Computed values

Formula  Space group  System  Functional  Remark  Result
Ba3TaTi2O9  P4/mmm  +1% biaxial strain in the (001) plane  r2SCAN  -  strain perpendicular to the (001) plane -0.710 %
Ta2NbC3  Immm  strained +1.8% in shear between [100] and [010]  PBE  -  mean nearest-neighbor separation 2.234 Å; shortest Ta–neighbor distance in the first coordination shell 2.231 Å; longest Ta–neighbour distance in the first coordination sphere 2.241 Å
KNbSe2  P63/mmc  -3% biaxial strain in the (0001) plane  PET-OMAD-S (machine-learned potential)  without LO-TO splitting  highest optical phonon frequency at Γ 314 cm-1
In6Ga2Se5S3  Pm  biaxial ε∥ = -1.6%, (001) plane  LDA  -  hole effective mass (harmonic mean over directions) 0.213 m_e; E_strain 4.018 meV atom⁻¹; mean in-plane stress (negative in compression) -1.572 GPa
ScIn2AlO6  Cm  uniaxially strained by -0.5% along [100]  PBE  -  longest In–neighbour distance in the first coordination sphere 2.310 Å; mean strain normal to the load axis 0.139 %
Co2NiSi6  Immm  -  PBE  -  D(E) averaged from about 0.2 eV below to about 0.2 eV above EF 0.234 states/eV per atom
brownmillerite Sr2In2O5  -  -  optB88-vdW  doubtful: it includes the strain energy of another functional's geometry  E_f -2.4 eV/atom
antimony selenoiodide  Pnma  uniaxially strained by +1% along [100]  PBE+D3(BJ)  -  electron effective mass 0.26 m_e